Computed values

MgIrRuNiC in #47 was studied in MACE-MPA-0 (machine-learned potential), where its ΔH_f equals -0.09 eV/atom.

Bi2InS4I in C2/m was studied in GGA-PBEsol, where its ΔH_f equals -0.52 eV/atom.

GaNbF8 in Cmmm was studied in WC (remark: doubtful: it includes the strain energy of another functional's geometry), where its ΔH_f equals -2.78 eV/atom.

Within SevenNet-l3i5 (machine-learned potential), ordered Zr0.5Ti0.5Pt5 in #12 is found to have a ΔH_f of -0.70 eV/atom.

Within MACE-MPA-0 (machine-learned potential), NpSe2 in P4/nmm is found to have a ΔH_f of -1.07 eV/atom.

Within AM05, Fe3Co3Ni2 in #71 (remark: doubtful: it includes the strain energy of another functional's geometry) is found to have a ΔH_f of 0.00 eV/atom.

Sc4Pd5In in #123 was studied in GGA-PBEsol, where its ΔH_f equals -0.84 eV/atom.

Within AM05, Mo4Cr3WMn4Si4 in #215 (remark: doubtful: it includes the strain energy of another functional's geometry) is found to have a ΔH_f of -0.20 eV/atom.

NaBaCdSb in #129 was studied in r²SCAN, where its ΔH_f equals -0.50 eV/atom.

ZrPt5Co2 in #139 was studied in r²SCAN, where its ΔH_f equals -0.58 eV/atom.

Ba2Sb2O7 in #12 was studied in GGA-PBEsol, where its ΔH_f equals -1.99 eV/atom.

Within LDA, InZr4TiN4 in #8 (remark: doubtful: it includes the strain energy of another functional's geometry) is found to have a ΔH_f of -1.32 eV/atom.

Within SevenNet-0 (machine-learned potential), BaSb2O6 in #15 is found to have a ΔH_f of -1.92 eV/atom.

Within revTPSS, NaRuS2 in P-3m1 is found to have a ΔH_f of -0.57 eV/atom.

TiAgPtAl in I-4m2 was studied in rev-vdW-DF2 (remark: doubtful: it includes the strain energy of another functional's geometry), where its ΔH_f equals -0.59 eV/atom.

Within HSE06, YPt2NiGa4 in R-3m is found to have a ΔH_f of -0.77 eV/atom.

Y3Te2S2 in C2/m was studied in MACE-MPA-0 (machine-learned potential), where its ΔH_f equals -1.74 eV/atom.

AlSbSe4 in #10 was studied in rev-vdW-DF2, where its ΔH_f equals -0.39 eV/atom.

Within GGA-PBEsol, BaGa4O7 in #31 is found to have a ΔH_f of -2.14 eV/atom.

YPtAlGe in #63 was studied in vdW-DF3-opt2 (remark: doubtful: it includes the strain energy of another functional's geometry), where its ΔH_f equals -1.00 eV/atom.

Within MACE-MPA-0 (machine-learned potential), AgZn2GaS4 in #39 is found to have a ΔH_f of -0.64 eV/atom.

Within LDA, ordered Tl2Cd0.5Hg0.5Se2 in #10 (remark: doubtful: it includes the strain energy of another functional's geometry) is found to have a ΔH_f of -0.21 eV/atom.

Within r²SCAN, ordered Ta1.5Nb0.5Si in #63 is found to have a ΔH_f of -0.61 eV/atom.

Within HSE06, W5Rh in #123 (remark: doubtful: it includes the strain energy of another functional's geometry) is found to have a ΔH_f of 0.17 eV/atom.